Calculations on an In atom (bonded to 6 O; 2.57 Å from the defect) at interstitial H (charge +1; as a hydroxyl; nearest metals Zn at 2.3 Å, Zn at 2.6 Å, In at 2.6 Å, In at 2.6 Å and Ga at 2.8 Å) in amorphous 5:1:3 indium-gallium-zinc oxide with LAK on r2SCAN geometries (remark: such values missed their lab check, which had only other elements; a learned potential made the glass) yield a ¹¹⁵In NMR quadrupolar coupling parameter C_Q of -156 MHz.
Calculations on the aqueous cleavage of the Si-Ge bond of Si(GeH3)(OH)2-GeH3 (a cluster model of SiGe) by HCl (3 further explicit waters, etchant at 1 mol/L, its parts already together, direct path with no adduct) with PBE0-D3(BJ)/SMD//B3LYP-D4 (remark: this method missed its lab check; ωB97M-V's barriers for Ge and SiGe are far above those from measured etch rates) yield a ΔG‡(25 °C, largest rise from reactants or any earlier minimum) of 95.3 kJ mol⁻¹ and a per-bond log10 TST rate (rate in s⁻¹) for 1 M preassociated etchant at T = 25 °C of -3.9.